First-principles data

## hydroxylated anatase TiO₂(001) at a terminal OH coverage of 4.7 nm⁻², surface Ti atom (bonded to 6 O; 1.4 Å below the adsorbate-free surface's top heavy atom) beside intact adsorbed HfI4, areal coverage of 0.78 per square nanometer
r²SCAN+rVV10 results
remark: the real surface's full reconstruction is left out
shortest bond length Ti-O: 1.77 Å
longest bond length Ti-O: 2.26 Å